crystal & space group & functional & E_f [eV/atom] \\
\hline
yttrium(III) selenide & P3̄m1, trigonal & r2SCAN+rVV10 & -2.11 \\